Simulation summary

Nb_Hf in the TiN(001)/a-HfO2/TiN(001) stack, interface 1, 2.1 Å from the electrode's outermost plane, site bonded to 1 N and 5 O, 8.6×10¹³ /cm²
functional: HSE06
remark: one site in one model; a hybrid's energy for a metal is a doubtful reference; not checked against measurements
formation energy at the electrode's Fermi level (against bcc Nb and hcp Hf): 2.48 eV

C_O in the Ti3AlC(001)–m-HfO2(001)–Ti3AlC(001) capacitor stack, in monoclinic HfO2, 9.2 Å from the outermost electrode layer at interface 1, site with 3 Hf nearest neighbours, areal density 7.5×10¹³ cm⁻²
functional: HSE06
remark: one site in one model; includes a wider rearrangement of the stack; a lone defect's would differ; run without spin; not checked against measurements
defect formation energy with EF fixed at the electrode's Fermi level and graphite and O2 molecules as reservoirs: 6.06 eV